Formula & Space group & Method & Remark & Mixing enthalpy with respect to P4mm Sc$_{2}$PdAu$_{3}$ and P4mm Hf$_{2}$PdAu$_{3}$ [meV/atom] \\
\hline
Hf$_{3}$ScPd$_{2}$Au$_{6}$ & I4mm & vdW-DF-cx & doubtful: it includes the strain energy of another functional's geometry & -0.324 \\